Simulation summary

## ordered Ga0.5Al0.5N [P-4m2], under 5 GPa
mBJ results
theoretical Eg^dir: 3.990 eV

## MoLaN3 [Pmc21], under uniaxial strain of +0.8% in the [010] direction
DD-RSH-CAM+SOC results
theoretical Eg^dir: 2.192 eV

## Ti2CuSn [P4/mmm]
LDA results
mean atomic volume: 15.5 Å3/atom

## AlSb [P42/mnm]
GGA-PBEsol results
remark: doubtful: two programs disagree under PBEsol
average lattice thermal conductivity of the isotopically pure crystal at 300 K: 12.32 W/m-K

## Cd4SSeTe2 [I-42m]
PBEsol+D3(BJ)+U results
electron band mass: 0.06 m_0

## Sc2H2IBr3 [P3m1]
optB88-vdW results
mean atomic volume: 20.6 Å3/atom

## Al2Ga2Ca2Se7S [Pm]
HSE results
mixing energy relative to CaGaAlS4 and CaGaAlSe4 in the Cmcm structure: -0.044 meV/atom

## Cd2AgZn [P4mm], on the lattice of Au2AgZn
LDA results
remark: doubtful
Fermi velocity averaged over the Fermi surface: 13.35 10⁵ m/s

## BaMg5P4 [P-3m1], +1.5% uniaxial strain along [1-100]
GGA-PBEsol results
mean atomic volume: 21.9 Å3/atom

## Ga2InScN4 [Cm]
HSE results
theoretical VBM–CBM gap: 2.56 eV

## Na2SiN2 [C2/m]
GAM results
min. optical phonon freq. at Γ (imag. as negative): 114.0 cm-1

## Pd3Al [Pm-3m]
r²SCAN+D3(BJ) results
density of states within about 0.2 eV of the Fermi energy: 0.722 states/eV per atom
Fermi velocity averaged over the Fermi surface: 3.822 10⁵ m/s